Simulation summary

| Crystal | Space group | Functional | Density [g/cm³] | Mean distance to the nearest neighbour [Å] | Lattice constant a [Å] | Lattice constant b [Å] | Lattice constant c [Å] | Β of the conventional cell [°] |
|---|---|---|---|---|---|---|---|---|
| HfTiSe4 | Pc | DFT (PBE) | 6.836 | 2.577 | 6.357 | 6.311 | 6.566 | 90.80 |